Computed values

r2SCAN meta-GGA gives In3Al3As4P2 (Cm) (at 2 GPa) a hole eff. mass (directional harmonic avg.) of 0.267 mₑ.